{"compound": "Co4CuSe8", "space_group": "F-43m", "method": "GGA-PBEsol", "E_form [eV atom⁻¹]": -0.34}
{"compound": "Cu2Sb-type MnAlGe", "space_group": "P4/nmm", "method": "DFT-LDA", "E_form [eV atom⁻¹]": -0.20}
{"compound": "tetragonal Ti₈Ni₃Ag intermetallic", "space_group": "P4/mmm", "method": "GGA-PBEsol", "E_form [eV atom⁻¹]": -0.26}
{"compound": "Fe10AlGa5", "space_group": "Immm", "method": "DFT-LDA", "remark": "doubtful: it includes the strain energy of another functional's geometry", "E_form [eV atom⁻¹]": -0.16}